[DFT (PBEsol)] ScAlB2N4 [Pm]: minimum distance from B to its nearest neighbors = 1.520 Å, longest B bond length in the first coordination shell = 1.718 Å
[DFT (PBEsol)] FeCoB [Cm]: minimum distance from B to its nearest neighbors = 2.036 Å, longest B bond length in the first coordination shell = 2.141 Å
[DFT (PBE)] HfTiB2 [P21/m]: minimum distance from B to its nearest neighbors = 1.852 Å, longest B bond length in the first coordination shell = 1.856 Å
[DFT (PBEsol)] AlBN2 [Cm]: minimum distance from B to its nearest neighbors = 1.497 Å, longest B bond length in the first coordination shell = 1.509 Å